Calculated properties

crystal  space group  method  remark  net magnetization [Bohr magnetons per atom]
Tb-Ag-Tl compound Tb2AgTl  P4/mmm  r²SCAN  4f moments left out  0.00